With r2SCAN+rVV10, we obtain for C15H13ClN4O4 [P-1] a mean electron effective mass of 6.80 electron masses. Calculations on Na4B2O5 [C2/c, No. 15] with r2SCAN yield a mean electron effective mass of 0.54 electron masses. Calculations on Dy2CF2 [P-3m1] with r2SCAN yield a mean electron effective mass of 0.54 electron masses. Calculations on K4RuN6O12 [R-3, No. 148] with r2SCAN yield a mean electron effective mass of 11.00 electron masses.